DFT results

one In atom in Al(111) (substitutional site, top surface layer) / BEEF-vdW on rescaled rev-vdW-DF2 geometries (remark: the same calculation in rev-vdW-DF2 missed its lab check on pure metals) / E_form(In_Al) with respect to InH3(g) − 3/2 H2(g) and solid Al -2.04 eV / segregation energy E_seg with respect to the same type of site at a depth of 4.7 Å (negative if this site is favoured) -0.93 eV
substitutional Mo at the Ir site 3.5 Å below the Si-terminated IrSi(011) surface, axes chosen so that b < a < c / RPBE on rescaled rev-vdW-DF2 geometries (remark: the same calculation in rev-vdW-DF2 missed its lab check on pure metals) / Mo-for-Ir substitution energy vs. solid molybdenum and iridium 1.32 eV
bromine substituted for one aluminum atom 2.7 Å beneath the aluminum-terminated (110) surface of gamma TiAl, 4-atom cell indexing / rev-vdW-DF2 (remark: this method missed its lab check on pure metals) / substitution energy ΔE_sub (Br source: HBr gas minus 0.5 H2, Al sink: solid Al) 2.34 eV / segregation energy E_seg with respect to the same type of site at a depth of 5.5 Å (negative if this site is favoured) -0.01 eV
one Ru atom in Cu(111) (substitutional site, top surface layer) / RPBE on rescaled rev-vdW-DF2 geometries (remark: the same calculation in rev-vdW-DF2 missed its lab check on pure metals) / Ru-for-Cu substitution energy vs. solid ruthenium and copper 1.34 eV / segregation energy E_seg with respect to the same type of site at a depth of 4.1 Å (negative if this site is favoured) 0.41 eV
Br_Rh defect 4.3 Å below the Rh(111) surface / rev-vdW-DF2 (remark: this method missed its lab check on pure metals) / substitution energy ΔE_sub (Br source: HBr gas minus 0.5 H2, Rh sink: solid Rh) 3.10 eV
Pt in place of one Pd atom 1.9 Å below the Pd(100) surface / rev-vdW-DF2 (remark: this method missed its lab check on pure metals) / Pt-for-Pd substitution energy vs. solid platinum and palladium -0.08 eV / segregation energy E_seg with respect to the same type of site at a depth of 3.9 Å (negative if this site is favoured) 0.02 eV
Sn_Mo defect 1.4 Å below the Mo(100) surface / BEEF-vdW on rescaled rev-vdW-DF2 geometries (remark: the same calculation in rev-vdW-DF2 missed its lab check on pure metals) / E_f(Sn_Mo) with μ_Sn from solid α-Sn and μ_Mo from solid Mo 0.51 eV / segregation energy E_seg with respect to the same type of site at a depth of 4.6 Å (negative if this site is favoured) -0.57 eV
one S atom in Ru(0001) (substitutional site, top surface layer) / RPBE on rescaled rev-vdW-DF2 geometries (remark: the same calculation in rev-vdW-DF2 missed its lab check on pure metals) / substitution energy of S for Ru (S referenced to gas-phase H2S minus H2, Ru to solid Ru) -0.12 eV / segregation energy E_seg with respect to the same type of site at a depth of 4.2 Å (negative if this site is favoured) -2.46 eV